Simulation summary

We ran DFT (r2SCAN) on CaNiPN (space group No. 129) and found that its plasma frequency is 3.60 eV, its rms Fermi velocity is 4.23 ×10⁵ m/s, its resistivity times mean free path is 16.4 ×10⁻¹⁶ Ω m², its lowest plasma frequency is 1.72 eV, its highest plasma frequency is 4.24 eV and its resistivity times mean free path along best axis is 12.0 ×10⁻¹⁶ Ω m².
We ran r²SCAN+rVV10 on C10H8Cl2CoN2 (space group No. 2) and found that its electron mass (at 11° from [110]) is 11 m_e, its electron mass (at 27° from [1−1−1]) is 19 m_e and its electron mass (at 17° from [101]) is 36 m_e.